Simulation summary

Within HSE06 on r²SCAN geometries, an O atom (bonded to 3 In and 1 Ga at 1.98 to 2.18 Å) in amorphous indium gallium oxide with an atomic In:Ga ratio of 3:1 (defect-free, melt-quenched sample 2) (remark: such values missed their lab check; a learned potential made the glass) is found to have a quadrupole coupling C_Q of ¹⁷O of 1.47 MHz.
Within HSE06 on r²SCAN+rVV10 geometries, Ruddlesden-Popper Sr3Ti2O7 with 1 La for Sr and 1 Na for Sr in 2 formula units (lowest arrangement found, stress-free, space group P1) (remark: not checked against measurements) is found to have a calculated band gap of 3.7 eV.
A nearest-neighbor Fe_i–Zn_Si pair in diamond cubic Si in Fd-3m (charge -1, spin 3/2, about C3v symmetry, nucleus: Si with 4 Si at 2.35 to 2.39 Å and 1 Fe at 2.80 Å, 2.8 Å from the atom with the most spin, mean of 3 alike) was studied in DD-PBE0 on HSE06 geometries (remark: the isotropic part lacks core polarization), where its isotropic ²⁹Si hyperfine coupling a equals -7.44 MHz and its axial ²⁹Si hyperfine coupling b (A∥ = a + 2b) equals 0.79 MHz.
Se_Ga in free-standing monolayer GaSe was studied in dielectric-dependent range-separated hybrid r²SCAN, where its most stable charge with Fermi level in mid gap equals -1 e, its highest stable charge equals 1 e and its lowest stable charge equals -2 e.
Within r²SCAN ΔSCF on r²SCAN+rVV10 geometries, a C atom (bonded to 3 H and Si; one of 3 alike) of intact adsorbed SiMe3Cl on pristine TiN(100) (θ = 0.86 nm⁻²) (remark: not checked against measurements; at best metastable, as a reacted form is lower) is found to have an initial-state part of the C 1s shift (relative to C bonded to 3 H and Si in gaseous SiMe3Cl, after adding the adsorbate-free surface's work function) of 0.55 eV.
Within r²SCAN+rVV10 with PBEsol's Born charges and ε∞, anatase TiO2:Be,F (1 Be replacing Ti, 2 F replacing O, 8-formula-unit cell) (lowest-energy arrangement identified, zero stress, space group P1, ideal anatase setting with a ≤ b, monodomain, clamped (constant-strain) response at 0 K) (remark: this method missed its lab check; the cell is polar, so this may be a frozen ferroelectric's response) is found to have a permittivity between fields of ±1 MV/cm (along a) of 48.7, a polarization induced by 1 MV/cm (along a, in the stiffer sense) of 4.17 μC/cm², an energy density stored at 1 MV/cm (along a, in the stiffer sense) of 2.06 J/cm³, a polarization induced by 1 MV/cm (along a, in the softer sense) of 4.29 μC/cm² and an energy density stored at 1 MV/cm (along a, in the softer sense) of 2.13 J/cm³.
Fe on Zn's site in wurtzite ZnO in P63mc (in its lowest form at each charge) was studied in HSE06 (remark: not checked against measurements), where its change in formation energy at a hydrostatic volume change of -1.5% (charge +1, Fermi level at the valence band top) equals 26 meV, its change in formation energy at a hydrostatic volume change of +1.5% (charge +1, Fermi level at the valence band top) equals -26 meV, its change in formation energy at -2% biaxial strain in the (001) plane (charge +1, Fermi level at the valence band top) equals 68 meV, its change in formation energy at +2% biaxial strain in the (001) plane (charge +1, Fermi level at the valence band top) equals -75 meV, its change in formation energy at -1% strain under uniaxial stress along [100] in the most favourable orientation (charge +1, Fermi level at the valence band top) equals 27 meV and its change in formation energy at +1% strain under uniaxial stress along [100] in the most favourable orientation (charge +1, Fermi level at the valence band top) equals 6 meV.
solid Co(cod)(C5H5) (molecular crystal, sp. gr. P21/c, Z(primitive) = 4) was studied in rev-vdW-DF2 (remark: this method missed its lab check on differences between like compounds; this functional's sublimation energies depend on the pseudopotentials), where its static sublimation energy (no vibrations) equals 104.1 kJ/mol, its sublimation enthalpy at 298 K equals 98.4 kJ/mol, its energy to separate the crystal into unrelaxed molecules equals 105.2 kJ/mol and its energy change of a free molecule on relaxing from its shape in the crystal equals -1.0 kJ/mol.
H_i near the SiO2/4H-SiC interface on the polar c-plane faces (4.6 Å into the 4H-SiC from interface 1, the Si face, (0001), of 4H-SiC against SiO2, bonded to 1 C + 1 Si at charge +1, bonded to 3 Si at charge -1, Fermi level at the VBM of 4H-SiC, against H2 molecules) was studied in r2SCAN (remark: one site in one model; its depth differs with its charge; not checked against measurements), where its formation energy (charge -1) equals 3.67 eV.
Within LDA, SrTiO3 (perovskite, 4 f.u. cell, 1 Ba in place of Sr) ((111) film at 0% biaxial strain, space group Pm, pseudocubic axes a ≤ b ≤ c, single domain at 0 K and fixed strain) (remark: the same calculation in r2SCAN+rVV10 missed its lab check; a very soft mode makes the permittivity uncertain normal to the film; for one orientation of the dopants; the cell is polar, so this may be a frozen ferroelectric's response; its symmetry isn't settled; omits the quantum motion that keeps real SrTiO3 non-polar) is found to have a lowest principal static permittivity of 245, a middle principal static permittivity of 444 and a highest principal static permittivity of 640.
An O atom (bonded to 2 In, 1 Ga and 1 Zn; 3.71 Å from the defect) at an O vacancy holding one H (charge -1; as H on metal; the missing O was bonded to 1 In and 2 Ga; nearest metals Ga at 1.9 Å, In at 2.5 Å, Ga at 2.7 Å, In at 3.0 Å and In at 3.6 Å) in non-crystalline In–Ga–Zn oxide with [In]:[Ga]:[Zn] = 1:2:1 was studied in LAK on r²SCAN geometries (remark: such values missed their lab check; a learned potential made the glass; metals trap two of the electrons, and in HSE06 such forms are almost never as stable as charge +1; includes a lasting rearrangement of the glass), where its quadrupole coupling C_Q of ¹⁷O equals 2.68 MHz.
An In atom (neighbours O at 2.15, 2.20, 2.27, 2.28, 2.32 and 2.42 Å; nearest metal Zn at 3.16 Å; 2.58 Å from the defect) at an O vacancy (charge +1; the missing O was bonded to 3 In and 1 Zn; nearest metals In at 2.1 Å, Zn at 2.2 Å, In at 2.6 Å, In at 3.1 Å and In at 3.3 Å) in amorphous InGaZnO4 (cooled at 3 K/ps) was studied in r2SCAN (remark: a learned potential made the glass; it may ionize in a larger cell; this form is never the stable one in HSE06), where its net s spin on the atom (in its PAW sphere) equals 0.017 electrons, its net p spin on the atom (in its PAW sphere) equals 0.004 electrons and its net d spin on the atom (in its PAW sphere) equals 0.001 electrons.
the intermediate in the aqueous cleavage of the Si-Br bond of SiH3-Br by water (3 further explicit waters, in pure water, associative path; at this point: adduct) was studied in ωB97M-V/SMD//B3LYP-D4, where its Si-Br Wiberg bond order (bond to the leaving group) equals 0.43, its intrinsic atomic orbital charge on the central Si equals 0.87 e, its intrinsic atomic orbital charge on the leaving Br equals -0.69 e and its Si-O Wiberg bond order (new bond) equals 0.44.
gaseous GaH2(NHtBu) (name: (tert-butylamido)dihydridogallium) was studied in binary-encounter-Bethe (BEB) theory on Hartree-Fock orbitals with an ωB97M-V threshold (remark: not checked against measurements), where its total electron-impact ionization cross section at 70 eV equals 16.4 Å², its total electron-impact ionization cross section at 100 eV equals 16.1 Å², its total electron-impact ionization cross section at 200 eV equals 12.9 Å², its total electron-impact ionization cross section at 500 eV equals 7.77 Å² and its total electron-impact ionization cross section at 1000 eV equals 4.80 Å².
the Mo-terminated A15 Mo3Al(001) / 8.2 F atoms per nm² / AlMo2-terminated A15 Mo3Al(001) junction (stacking from bottom to top, close-packed rows parallel) was studied in r2SCAN (remark: this method missed its lab check; an idealized interface; it has moments that may be an artifact; a lower structure may exist), where its work of separation (at the weakest cut) equals 2.13 J/m².
Within r2SCAN, titanium substituting for indium together with added hydrogen near the amorphous HfO2/amorphous In2O3 interface (3.0 Å into the a-In2O3 from interface 1) (remark: one site in one model; not checked against measurements) is found to have a binding energy (positive if bound) relative to interstitial H 4.9 Å into the amorphous In2O3 (Fermi level at the VBM of amorphous In2O3) of -0.37 eV, a binding energy (positive if bound) relative to interstitial H 4.9 Å into the amorphous In2O3 (Fermi level at mid-gap of amorphous In2O3) of -0.15 eV and a binding energy (positive if bound) relative to interstitial H 4.9 Å into the amorphous In2O3 (Fermi level at the CBM of amorphous In2O3) of -0.15 eV.